{"compound": "wurtzite-derived Mg2SbN3", "system": "temperature: 300, mass of: Sb, mass: 24.3", "method": "Boltzmann equation in r2SCAN, with Sb's mass set to 24.3", "share of the lattice thermal conductivity that is tunnelling between modes at 300 K by the Boltzmann equation in r2SCAN, with one element's mass changed [%]": 0.53, "share of the heat-carrying phonons' scattering that is by four-phonon collisions at 300 K by the Boltzmann equation in r2SCAN, with one element's mass changed [%]": 3.1, "free path beyond which half of the heat is carried at 300 K by the Boltzmann equation in r2SCAN, with one element's mass changed [nm]": 157.9, "lattice thermal conductivity along a at 300 K by the Boltzmann equation in r2SCAN, with one element's mass changed [W/(m K)]": 56.32, "lattice thermal conductivity along b at 300 K by the Boltzmann equation in r2SCAN, with one element's mass changed [W/(m K)]": 62.86, "lattice thermal conductivity along c at 300 K by the Boltzmann equation in r2SCAN, with one element's mass changed [W/(m K)]": 71.01}
{"compound": "cesium palladium oxide (CsPd2O3)", "space_group": "R-3m", "system": "temperature: 300, grain: 20, mass of: O, mass: 64.0", "method": "Boltzmann equation in r2SCAN, with O's mass set to 64", "share of the lattice thermal conductivity that is tunnelling between modes at 300 K by the Boltzmann equation in r2SCAN, with one element's mass changed [%]": 4.07, "share of the heat-carrying phonons' scattering that is by four-phonon collisions at 300 K by the Boltzmann equation in r2SCAN, with one element's mass changed [%]": 7.2, "free path beyond which half of the heat is carried at 300 K by the Boltzmann equation in r2SCAN, with one element's mass changed [nm]": 15.9, "lattice thermal conductivity along a at 300 K by the Boltzmann equation in r2SCAN, with one element's mass changed [W/(m K)]": 5.88, "lattice thermal conductivity along b at 300 K by the Boltzmann equation in r2SCAN, with one element's mass changed [W/(m K)]": 5.88, "lattice thermal conductivity along c at 300 K by the Boltzmann equation in r2SCAN, with one element's mass changed [W/(m K)]": 1.79}
{"compound": "strontium lutetium sulfide (SrLu2S4)", "space_group": "Pnma", "system": "temperature: 300, mass of: S, mass: 79.0", "method": "Boltzmann equation in r2SCAN, with S's mass set to 79", "share of the lattice thermal conductivity that is tunnelling between modes at 300 K by the Boltzmann equation in r2SCAN, with one element's mass changed [%]": 7.27, "share of the heat-carrying phonons' scattering that is by four-phonon collisions at 300 K by the Boltzmann equation in r2SCAN, with one element's mass changed [%]": 7.0, "free path beyond which half of the heat is carried at 300 K by the Boltzmann equation in r2SCAN, with one element's mass changed [nm]": 22.3, "lattice thermal conductivity along a at 300 K by the Boltzmann equation in r2SCAN, with one element's mass changed [W/(m K)]": 1.56, "lattice thermal conductivity along b at 300 K by the Boltzmann equation in r2SCAN, with one element's mass changed [W/(m K)]": 3.98, "lattice thermal conductivity along c at 300 K by the Boltzmann equation in r2SCAN, with one element's mass changed [W/(m K)]": 1.96}
{"compound": "CdZn4Se5", "space_group": "I-4m2", "system": "temperature: 300, mass of: Cd, mass: 300.0", "method": "Boltzmann equation in r2SCAN, with Cd's mass set to 300", "share of the lattice thermal conductivity that is tunnelling between modes at 300 K by the Boltzmann equation in r2SCAN, with one element's mass changed [%]": 1.86, "share of the heat-carrying phonons' scattering that is by four-phonon collisions at 300 K by the Boltzmann equation in r2SCAN, with one element's mass changed [%]": 15.6, "free path beyond which half of the heat is carried at 300 K by the Boltzmann equation in r2SCAN, with one element's mass changed [nm]": 51.6, "lattice thermal conductivity along a at 300 K by the Boltzmann equation in r2SCAN, with one element's mass changed [W/(m K)]": 6.59, "lattice thermal conductivity along b at 300 K by the Boltzmann equation in r2SCAN, with one element's mass changed [W/(m K)]": 6.59, "lattice thermal conductivity along c at 300 K by the Boltzmann equation in r2SCAN, with one element's mass changed [W/(m K)]": 3.22}
{"compound": "calcium zinc sulfide (Ca3ZnS4)", "space_group": "P-43m", "system": "temperature: 300, mass of: Ca, mass: 24.3", "method": "Boltzmann equation in r2SCAN, with Ca's mass set to 24.3", "share of the lattice thermal conductivity that is tunnelling between modes at 300 K by the Boltzmann equation in r2SCAN, with one element's mass changed [%]": 4.50, "share of the heat-carrying phonons' scattering that is by four-phonon collisions at 300 K by the Boltzmann equation in r2SCAN, with one element's mass changed [%]": 8.9, "free path beyond which half of the heat is carried at 300 K by the Boltzmann equation in r2SCAN, with one element's mass changed [nm]": 19.6, "lattice thermal conductivity along a at 300 K by the Boltzmann equation in r2SCAN, with one element's mass changed [W/(m K)]": 5.67, "lattice thermal conductivity along b at 300 K by the Boltzmann equation in r2SCAN, with one element's mass changed [W/(m K)]": 5.67, "lattice thermal conductivity along c at 300 K by the Boltzmann equation in r2SCAN, with one element's mass changed [W/(m K)]": 5.67}
{"compound": "KAlTe2", "space_group": "I4/mcm", "system": "temperature: 300, mass of: K, mass: 85.5", "method": "Boltzmann equation in r2SCAN+rVV10, with K's mass set to 85.5", "share of the lattice thermal conductivity that is tunnelling between modes at 300 K by the Boltzmann equation in r2SCAN, with one element's mass changed [%]": 3.71, "share of the heat-carrying phonons' scattering that is by four-phonon collisions at 300 K by the Boltzmann equation in r2SCAN, with one element's mass changed [%]": 22.2, "free path beyond which half of the heat is carried at 300 K by the Boltzmann equation in r2SCAN, with one element's mass changed [nm]": 10.1, "lattice thermal conductivity along a at 300 K by the Boltzmann equation in r2SCAN, with one element's mass changed [W/(m K)]": 1.08, "lattice thermal conductivity along b at 300 K by the Boltzmann equation in r2SCAN, with one element's mass changed [W/(m K)]": 1.08, "lattice thermal conductivity along c at 300 K by the Boltzmann equation in r2SCAN, with one element's mass changed [W/(m K)]": 3.75}
{"compound": "1T-HfS2", "space_group": "P-3m1", "system": "temperature: 300, mass of: Hf, mass: 60.0", "method": "Boltzmann equation in r2SCAN+D4, with Hf's mass set to 60", "share of the lattice thermal conductivity that is tunnelling between modes at 300 K by the Boltzmann equation in r2SCAN, with one element's mass changed [%]": 0.62, "share of the heat-carrying phonons' scattering that is by four-phonon collisions at 300 K by the Boltzmann equation in r2SCAN, with one element's mass changed [%]": 6.3, "free path beyond which half of the heat is carried at 300 K by the Boltzmann equation in r2SCAN, with one element's mass changed [nm]": 73.4, "lattice thermal conductivity along a at 300 K by the Boltzmann equation in r2SCAN, with one element's mass changed [W/(m K)]": 24.24, "lattice thermal conductivity along b at 300 K by the Boltzmann equation in r2SCAN, with one element's mass changed [W/(m K)]": 24.24, "lattice thermal conductivity along c at 300 K by the Boltzmann equation in r2SCAN, with one element's mass changed [W/(m K)]": 2.57}
{"compound": "Mg2ZnSeS2", "space_group": "Cmc21", "system": "temperature: 300, mass of: Se, mass: 32.1", "method": "Boltzmann equation in r2SCAN, with Se's mass set to 32.1", "share of the lattice thermal conductivity that is tunnelling between modes at 300 K by the Boltzmann equation in r2SCAN, with one element's mass changed [%]": 1.30, "share of the heat-carrying phonons' scattering that is by four-phonon collisions at 300 K by the Boltzmann equation in r2SCAN, with one element's mass changed [%]": 9.5, "free path beyond which half of the heat is carried at 300 K by the Boltzmann equation in r2SCAN, with one element's mass changed [nm]": 103.7, "lattice thermal conductivity along a at 300 K by the Boltzmann equation in r2SCAN, with one element's mass changed [W/(m K)]": 11.44, "lattice thermal conductivity along b at 300 K by the Boltzmann equation in r2SCAN, with one element's mass changed [W/(m K)]": 12.13, "lattice thermal conductivity along c at 300 K by the Boltzmann equation in r2SCAN, with one element's mass changed [W/(m K)]": 13.93}
{"compound": "GaAlP2", "space_group": "P-4m2", "system": "temperature: 300, grain: 20, mass of: Ga, mass: 27.0", "method": "Boltzmann equation in r2SCAN, with Ga's mass set to 27", "share of the lattice thermal conductivity that is tunnelling between modes at 300 K by the Boltzmann equation in r2SCAN, with one element's mass changed [%]": 0.06, "share of the heat-carrying phonons' scattering that is by four-phonon collisions at 300 K by the Boltzmann equation in r2SCAN, with one element's mass changed [%]": 8.2, "free path beyond which half of the heat is carried at 300 K by the Boltzmann equation in r2SCAN, with one element's mass changed [nm]": 207.7, "lattice thermal conductivity along a at 300 K by the Boltzmann equation in r2SCAN, with one element's mass changed [W/(m K)]": 97.83, "lattice thermal conductivity along b at 300 K by the Boltzmann equation in r2SCAN, with one element's mass changed [W/(m K)]": 97.83, "lattice thermal conductivity along c at 300 K by the Boltzmann equation in r2SCAN, with one element's mass changed [W/(m K)]": 94.29}
{"compound": "pseudowollastonite-type strontium metasilicate", "system": "temperature: 300, mass of: Sr, mass: 40.1", "method": "Boltzmann equation in r2SCAN, with Sr's mass set to 40.1", "share of the lattice thermal conductivity that is tunnelling between modes at 300 K by the Boltzmann equation in r2SCAN, with one element's mass changed [%]": 12.85, "share of the heat-carrying phonons' scattering that is by four-phonon collisions at 300 K by the Boltzmann equation in r2SCAN, with one element's mass changed [%]": 6.9, "free path beyond which half of the heat is carried at 300 K by the Boltzmann equation in r2SCAN, with one element's mass changed [nm]": 28.4, "lattice thermal conductivity along a at 300 K by the Boltzmann equation in r2SCAN, with one element's mass changed [W/(m K)]": 3.14, "lattice thermal conductivity along b at 300 K by the Boltzmann equation in r2SCAN, with one element's mass changed [W/(m K)]": 3.10, "lattice thermal conductivity along c at 300 K by the Boltzmann equation in r2SCAN, with one element's mass changed [W/(m K)]": 3.93}
{"compound": "rock-salt magnesium selenide", "space_group": "Fm-3m", "system": "temperature: 300, mass of: Se, mass: 32.0", "method": "Boltzmann equation in r2SCAN, with Se's mass set to 32", "share of the lattice thermal conductivity that is tunnelling between modes at 300 K by the Boltzmann equation in r2SCAN, with one element's mass changed [%]": 1.79, "share of the heat-carrying phonons' scattering that is by four-phonon collisions at 300 K by the Boltzmann equation in r2SCAN, with one element's mass changed [%]": 21.7, "free path beyond which half of the heat is carried at 300 K by the Boltzmann equation in r2SCAN, with one element's mass changed [nm]": 15.0, "lattice thermal conductivity along a at 300 K by the Boltzmann equation in r2SCAN, with one element's mass changed [W/(m K)]": 10.93, "lattice thermal conductivity along b at 300 K by the Boltzmann equation in r2SCAN, with one element's mass changed [W/(m K)]": 10.93, "lattice thermal conductivity along c at 300 K by the Boltzmann equation in r2SCAN, with one element's mass changed [W/(m K)]": 10.93}
{"compound": "AlGeTe3", "space_group": "P-31m", "system": "temperature: 300, mass of: Al, mass: 114.8", "method": "Boltzmann equation in r2SCAN+rVV10, with Al's mass set to 114.8", "share of the lattice thermal conductivity that is tunnelling between modes at 300 K by the Boltzmann equation in r2SCAN, with one element's mass changed [%]": 3.43, "share of the heat-carrying phonons' scattering that is by four-phonon collisions at 300 K by the Boltzmann equation in r2SCAN, with one element's mass changed [%]": 5.0, "free path beyond which half of the heat is carried at 300 K by the Boltzmann equation in r2SCAN, with one element's mass changed [nm]": 49.4, "lattice thermal conductivity along a at 300 K by the Boltzmann equation in r2SCAN, with one element's mass changed [W/(m K)]": 3.81, "lattice thermal conductivity along b at 300 K by the Boltzmann equation in r2SCAN, with one element's mass changed [W/(m K)]": 3.81, "lattice thermal conductivity along c at 300 K by the Boltzmann equation in r2SCAN, with one element's mass changed [W/(m K)]": 0.92}